DFT results

rev-vdW-DF2 predicts that HfCp2Cl2 adsorbed on bare θ-TaN(0001), ending in Ta (coverage 1.12 per nm², intact) (remark: partly dissociated, with a bond stretched by over 18%; the surface is metastable, as it has a lower form; at best metastable, as a reacted form is lower in r2SCAN+rVV10) has a shortest C(adsorbate)-Ta(surface) bond length of 2.11 Å.